The V_Ta–Br complex in tantalum(III) nitride (P$\bar{6}$m2) (Br coordinated by 6 N and 7 Ta) was studied in RPBE on rescaled r2SCAN geometries (remark: not checked against measurements; the small cell strains the interstitial, raising its energy), where its binding energy of interstitial Br to the vacancy (positive if they attract, without zero-point energy) equals 6.92 eV and its binding energy of interstitial Br to the vacancy (positive if they attract, with zero-point energy from r2SCAN) equals 6.95 eV.
Within PBEsol on rescaled r2SCAN geometries, the V_Si–Br complex in trinickel silicide (Pm$\bar{3}$m) (bromine with 12 Ni in its first coordination shell) (remark: not checked against measurements; the small cell strains the interstitial, raising its energy) is found to have a binding energy of interstitial Br to the vacancy (positive if they attract, without zero-point energy) of 6.89 eV and a binding energy of interstitial Br to the vacancy (positive if they attract, with zero-point energy from r2SCAN) of 6.90 eV.
Within PBEsol on rescaled r2SCAN geometries, the V_N–Br complex in hafnium(III) nitride (Fm$\bar{3}$m) (Br coordinated by 6 Hf and 12 N) (remark: not checked against measurements; the small cell strains the interstitial, raising its energy) is found to have a binding energy of interstitial Br to the vacancy (positive if they attract, without zero-point energy) of 6.08 eV and a binding energy of interstitial Br to the vacancy (positive if they attract, with zero-point energy from r2SCAN) of 6.08 eV.
The V_Si–Br complex in iridium monosilicide (Pnma) (Br coordinated by 6 Ir and 4 Si) was studied in DFT (r2SCAN) (remark: not checked against measurements; the lowest interstitial has a host atom off its site, which may take a high barrier to reach; the small cell strains the interstitial, raising its energy), where its binding energy of interstitial Br to the vacancy (positive if they attract, without zero-point energy) equals 5.29 eV and its binding energy of interstitial Br to the vacancy (positive if they attract, with zero-point energy) equals 5.29 eV.
The V_Al–Br complex in titanium aluminum nitride (TiAlN$_{2}$) (I4$_{1}$/amd) (Br, neighbour shell 6 N/3 Ti/1 Al, one Ti sitting on an Al site instead of its own) was studied in PBEsol on rescaled r2SCAN geometries (remark: not checked against measurements; the small cell strains the interstitial, raising its energy; the lone vacancy reconstructs, with one Ti atom moved from its own site to a site of Al), where its binding energy of interstitial Br to the vacancy (positive if they attract, without zero-point energy) equals 2.42 eV and its binding energy of interstitial Br to the vacancy (positive if they attract, with zero-point energy from r2SCAN) equals 2.42 eV.